{"compound": "the reaction RhCp(CO)* → Rh(CO)* + (Cp)* on Rh(111)", "method": "r2SCAN+rVV10//rev-vdW-DF2", "remark": "the same calculation in rev-vdW-DF2 missed its lab check; DFT didn't follow the whole path; the slab's lower magnetic state isn't used", "activation barrier from the adsorbed reactant [eV]": 0.82}